Q: What does r²SCAN give for YPd<sub>7</sub>Zn<sub>5</sub> in Imm2, no. 44?
A: The bare intraband plasma frequency ħω_p is 4.08 eV, the minimum Drude plasma frequency over polarization directions is 3.99 eV, the plasmonic figure of merit −ε′/ε″ at 633 nm is 0.29, the solar absorptivity of the opaque material is 35 %, the daylight transmission at 10 nm thickness is 26 % and the energy width ΔE of the hyperbolic window is 0.00 eV.

Task: estimate the HSE06 result for CsZnAlAs<sub>2</sub> in Cmme, no. 67.
Answer: calculated band-gap energy 1.51 eV

Q: What does r2SCAN shifted to the HSE06 gap give for Yb4Ge3O9F6 in Cmcm?
A: The long-wavelength refractive index is 1.66, the optical permittivity ε<sub>opt</sub> is 2.76, the refractive index at 589 nm is 1.67, the static electronic birefringence is 0.041, the optical birefringence at 589 nm is 0.044 and the Abbe value is 70.

Q: What does r2SCAN+rVV10 give for C<sub>32</sub>H<sub>16</sub>I<sub>2</sub>N<sub>8</sub>Sn in P-1, no. 2?
A: The energy separation between the two highest valence bands is 0.38 eV.